With transition-state theory on r2SCAN+rVV10 (no better than guessing on published processes), we obtain for the initial uptake of dichlorobis(cyclopentadienyl)hafnium after the inhibitor aniline (100 Pa; a layer with a one-molecule gap in each cell wherever it stays) on bare W(110) versus amorphous Si<sub>3</sub>N<sub>4</sub> with surface densities of 4.3 nm⁻² NH<sub>2</sub> and 4.3 nm⁻² NH (precursor gas at 10 Pa) (remark: this method missed its lab check on sticking probabilities; first steps on ideal surfaces, not a film's selectivity; one patch of a glass that a learned potential made; the reference surface relaxed to a lower form; the slab has a lower form; this approach missed its lab check on selectivity; uptake on W(110) may be too high) a base-10 logarithm of the uptake rate on W(110) relative to Si<sub>3</sub>N<sub>4</sub> at 150 °C of 8.2 and a base-10 logarithm of the uptake rate on W(110) relative to Si<sub>3</sub>N<sub>4</sub> at 250 °C of 7.1.